First-principles data

Calculations on a Zn atom (bonded to 4 O; 3.66 Å from the defect) at an O vacancy (charge +2; the missing O was bonded to 1 In and 2 Ga; nearest metals Ga at 2.4 Å, Zn at 2.7 Å, Ga at 2.7 Å, In at 2.8 Å and Zn at 2.8 Å) in a-InGaZnO4 (cooling rate 3 K/ps) with LAK on r²SCAN geometries (remark: such values missed their lab check; a learned potential made the glass) yield a quadrupole coupling C_Q of ⁶⁷Zn of 22.2 MHz. Calculations on a Zn atom (bonded to 4 O; 3.39 Å from the defect) at an O vacancy holding one H (charge +1; as H on metal; the missing O was bonded to 1 In, 1 Ga and 2 Zn; nearest metals Zn at 2.0 Å, Zn at 2.0 Å, In at 2.2 Å, Ga at 2.5 Å and Zn at 3.4 Å) in amorphous In-Ga-Zn oxide (In:Ga:Zn = 1:1:2) with LAK on r²SCAN geometries (remark: such values missed their lab check; a learned potential made the glass) yield a quadrupole coupling C_Q of ⁶⁷Zn of -24.5 MHz. Calculations on a Zn atom (bonded to 4 O at 1.93 to 2.06 Å) in amorphous 4:2:3 indium-gallium-zinc oxide (defect-free, quenched sample 4) with HSE06 on r²SCAN geometries (remark: such values missed their lab check; a learned potential made the glass) yield a quadrupole coupling C_Q of ⁶⁷Zn of 24.0 MHz. With r²SCAN with semicore states, we obtain for a Zn atom (bonded to 4 O at 1.84 to 2.18 Å) in amorphous Ga-Zn-O with Ga:Zn = 1:1 (defect-free, quenched sample 1) (remark: such values missed their lab check; a learned potential made the glass) a quadrupole coupling C_Q of ⁶⁷Zn of 30.8 MHz. With DFT-r2SCAN, we obtain for a Zn atom (neighbours O at 1.97, 1.98 and 1.99 Å; H at 1.63 Å; nearest metal Zn at 2.87 Å; 1.63 Å from the defect) at interstitial H (charge -1; as H on metal; nearest metals Zn at 1.6 Å, Zn at 1.7 Å, Zn at 2.6 Å, Zn at 2.6 Å and Zn at 2.8 Å) in amorphous In-Zn-O with In:Zn = 1:3 (remark: such values missed their lab check; a learned potential made the glass; usually not the lowest form at this charge; includes a lasting rearrangement of the glass) a quadrupole coupling C_Q of ⁶⁷Zn of 15.9 MHz and a field-gradient asymmetry η of 0.39. With DFT-r2SCAN, we obtain for a Zn atom (bonded to 4 O at 1.92 to 2.02 Å) in amorphous In-Ga-Zn oxide (In:Ga:Zn = 1:3:2) (defect-free, quenched sample 1) (remark: such values missed their lab check; a learned potential made the glass) a quadrupole coupling C_Q of ⁶⁷Zn of 15.2 MHz and a field-gradient asymmetry η of 0.07. Calculations on a Zn atom (bonded to 4 O at 1.93 to 2.01 Å) in amorphous 1:3:6 indium-gallium-zinc oxide (defect-free, quenched sample 2) with DFT-r2SCAN (remark: such values missed their lab check; a learned potential made the glass) yield a quadrupole coupling C_Q of ⁶⁷Zn of 29.4 MHz and a field-gradient asymmetry η of 0.63. With HSE06 on r²SCAN geometries, we obtain for a Zn atom (bonded to 4 O; 2.37 Å from the defect) at an O vacancy holding one H (charge +1; as H on metal; the missing O was bonded to 1 In and 3 Zn; nearest metals Zn at 1.8 Å, In at 2.1 Å, Zn at 2.4 Å, Zn at 2.4 Å and In at 3.6 Å) in amorphous 5:1:6 indium-gallium-zinc oxide (remark: such values missed their lab check; a learned potential made the glass) a quadrupole coupling C_Q of ⁶⁷Zn of 27.0 MHz. Calculations on a Zn atom (bonded to 4 O at 1.87 to 2.13 Å) (the higher in coupling of 2 such) in amorphous 1:1:4 indium-gallium-zinc oxide (defect-free, quenched sample 2) with DFT-r2SCAN (remark: such values missed their lab check; a learned potential made the glass; the sign means little, as η is near 1) yield a quadrupole coupling C_Q of ⁶⁷Zn of -28.4 MHz and a field-gradient asymmetry η of 0.99.